## interstitial O in non-crystalline In-Zn oxide of metal ratio In:Zn = 1:1, site forming a peroxide O–O dimer in charge state 0, first O bound to In (2.16 Å) and In (2.16 Å), second to Zn (2.01 Å) and In (2.23 Å)
r²SCAN results
remark: a learned potential made the glass; not checked against measurements, and a related check on crystals missed; a single hole may be bound too weakly; one site in one model
effective correlation energy U_eff: -0.30 eV

## interstitial H near the interface of Al2O3 on Al0.25Ga0.75N(0001), 4.6 Å into the Al0.25Ga0.75N from interface 1, the Ga face, (0001), of Al0.25Ga0.75N against Al2O3, bonded to 1 N at charge +1, bonded to 1 Al + 2 Ga at charge -1
TASK results
remark: one site in one model; the H stays a proton, with its electrons on the stack's own atoms; its depth differs with its charge; the same calculation in HSE06 missed its lab check
effective correlation energy U_eff at charge state 0: -2.17 eV

## one N atom replacing one O atom in a-InGaZnO4 at a reduced density of 4.75 g/cm³, local environment of the original O: Ga–O 1.84 and 2.02 Å, In–O 2.25 Å, Zn–O 2.35 Å
HSE06 (relaxed in HSE06) results
remark: a learned potential made the glass; not checked against measurements, and a related check on crystals missed; one site in one model
effective correlation energy U_eff: -0.13 eV

## N_O in amorphous In-Ga-Zn-O (In:Ga:Zn = 1:2:1), O site, original bond lengths 1.86 Å (Ga), 2.06 Å (In), 2.16 Å (In)
HSE06 results
remark: a learned potential made the glass; not checked against measurements, and a related check on crystals missed; a single hole may be bound too weakly; one site in one model; may include the glass's own relaxation
effective correlation energy U_eff: 0.34 eV

## a Si dangling bond (backed by two Si and one O) near the interface of Al2O3/SiO2 on Si(001), 0.5 Å into the Si from interface 4, the lower (001) face of Si against SiO2
r²SCAN results
remark: one site in one model; the same calculation in HSE06 failed its lab check
effective correlation energy U_eff at charge state 0: 0.89 eV

## N vacancy near the interface of Al0.25Ga0.75N strained in-plane to the GaN(0001) lattice, d = 3.5 Å into Al0.25Ga0.75N from interface 1, (0001) Ga-face of GaN abutting Al0.25Ga0.75N, NN: 1 Al + 3 Ga
HSE06 results
remark: one site in one model; this method missed its lab check
effective correlation energy U_eff at charge state +2: -0.22 eV
effective correlation energy U_eff at charge state +1: 2.74 eV
effective correlation energy U_eff at charge state 0: 0.15 eV

## interstitial H near the interface in model 2 of a-SiO2 on a-InGaZnO4, within amorphous SiO2, 0.4 Å off interface 2, attached to 1 O in charge state q = +1, to 1 Zn in charge state q = -1
TASK results
remark: one site in one model; the H stays a proton, with its electrons on the stack's own atoms; its depth differs with its charge; the same calculation in HSE06 missed its lab check
effective correlation energy U_eff at charge state 0: -2.59 eV

## N_O in amorphous In-Ga-Zn-O (In:Ga:Zn = 4:2:3), O site, first shell in the undefected cell: 2 Ga at 1.89, 1.92 Å + 2 In at 2.29, 2.30 Å
HSE06 results
remark: a learned potential made the glass; not checked against measurements, and a related check on crystals missed; a single hole may be bound too weakly; one site in one model
effective correlation energy U_eff: -0.38 eV

## interstitial O in amorphous In-Ga-Zn oxide (In:Ga:Zn = 1:1:2), at a site where it rests at charge 0 as a peroxide ion, with O bonded to Zn at 1.96 Å, In at 2.16 Å, and O bonded to Zn at 2.00 Å, Zn at 2.25 Å
HSE06 (relaxed in HSE06) results
remark: a learned potential made the glass; not checked against measurements, and a related check on crystals missed; one site in one model
effective correlation energy U_eff: -0.93 eV

## interstitial H near the interface of amorphous Al2O3 on amorphous InGa3Zn2O8, 3.0 Å into the amorphous InGa3Zn2O8 from interface 2, bonded to 1 O at charge +1, bonded to 1 Ga + 1 In at charge -1
r²SCAN results
remark: one site in one model; not converged with the cell's size; its depth differs with its charge; the same calculation in HSE06 missed its lab check
effective correlation energy U_eff at charge state 0: -5.23 eV

## near-interface O dangling bond bonded to two Hf for a-HfO2 on 1L-WS2, at a depth of 1.2 Å in amorphous HfO2 from interface 1
HISS results
remark: one site in one model; the same calculation in HSE06 missed its lab check
effective correlation energy U_eff at charge state 0: -0.41 eV

## interstitial O in non-crystalline In-Zn oxide of metal ratio In:Zn = 1:3, at a site where it rests at charge 0 as a peroxide ion, with O bonded to Zn at 2.07 Å, In at 2.28 Å, In at 2.41 Å, and O bonded to Zn at 2.05 Å, Zn at 2.10 Å, In at 2.22 Å
HSE06 (relaxed in HSE06) results
remark: a learned potential made the glass; not checked against measurements, and a related check on crystals missed; one site in one model; includes a lasting rearrangement of the glass
effective correlation energy U_eff: -0.20 eV

## molecular O2 interstitial defect in amorphous GaZnO (Ga/Zn = 2/1), adjacent to a void, where the charge 0 state is a triplet O2 molecule with no metal bound to either O
DD-PBE0 results
remark: a learned potential made the glass; not checked against measurements, and a related check on crystals missed; one site in one model
effective correlation energy U_eff: 0.43 eV

## O3≡Si• dangling bond near the SiO2/Si(111) interface, at a depth of 4.8 Å in amorphous SiO2 from interface 2
HSE06 results
remark: one site in one model; this method missed its lab check
effective correlation energy U_eff at charge state 0: 1.95 eV

## interstitial O in non-crystalline In-Zn oxide of metal ratio In:Zn = 5:1, peroxide dumbbell when relaxed at charge 0, O–In 2.26/2.33 Å at one end, O–Zn 2.06 Å and O–In 2.29/2.36 Å at the other
HSE06 (relaxed in HSE06) results
remark: a learned potential made the glass; not checked against measurements, and a related check on crystals missed; one site in one model
effective correlation energy U_eff: -0.67 eV

## interstitial H near the interface of Al2O3 on 4H-SiC(0001), 4.8 Å into the 4H-SiC from interface 2, the C face, (000-1), of 4H-SiC against Al2O3, bonded to 1 C + 1 Si at charge +1, bonded to 3 Si at charge -1
r²SCAN results
remark: one site in one model; the same calculation in HSE06 missed its lab check
effective correlation energy U_eff at charge state 0: -1.11 eV